{"compound": "Ir(111)-(2×2) with 0.25 ML of O in fcc sites", "system": "surface Ir atom (bonded to 9 Ir, and to C of the adsorbate; 1.1 Å below the adsorbate-free surface's top heavy atom) beside intact adsorbed (1,3-cyclohexadiene)(methylcyclopentadienyl)iridium, coverage 0.98 per nm²", "method": "r²SCAN on r²SCAN+rVV10 geometries", "net Bader charge of the iridium atom in the ground state [e]": 0.07, "atoms-in-molecules (AIM) charge on Ir with the core vacancy present and its charge counted [e]": -0.10}